crystal & symmetry & functional & remark & E_form [eV/atom] & measured \\
\hline
SiGe & I4̄m2, No. 119 & PBEsol & - & 0.2 & - \\
Mn₂Ga₂O₅ & Ima2, No. 46 & PBE+U & - & -2.1 & - \\
NaLi₅P₂ & P3m1, No. 156 & PBEsol & - & -0.6 & - \\
Zn₂SSe & R3m, No. 160 & PET-OMat-S+D3(BJ) (machine-learned potential) & - & -0.8 & - \\
Mn₂SbBr & R3m, No. 160 & PBEsol & doubtful: it includes the strain energy of another functional's geometry & 0.1 & - \\
Co₇Zn₅BC₂ & Pmma, No. 51 & PBE & - & 0.0 & - \\
orthorhombic RbH2PO4 & Fdd2 & MACE-MPA-0 (machine-learned potential) & - & -2.0 & RbH2PO4 (I-42d): formation enthalpy -1562.9 kJ/mol (298 K) \\
Zr₂N₂O & I4/mmm, No. 139 & PBEsol & - & -2.2 & - \\
CoNiCu & P3m1 & PBE & - & 0.1 & - \\
Pb₂Cr₂Te₅ & P3̄m1, No. 164 & rVV10 & - & -0.1 & - \\
Ge₂Ga₂Se₅ & P3̄m1, No. 164 & r²SCAN+rVV10 & doubtful: it includes the strain energy of another functional's geometry & -0.4 & - \\
wurtzite aluminum arsenide & P6₃mc, No. 186 & PET-OMAD-S (machine-learned potential) & - & -0.4 & AlAs (F-43m): formation enthalpy -29 kcal/mol \\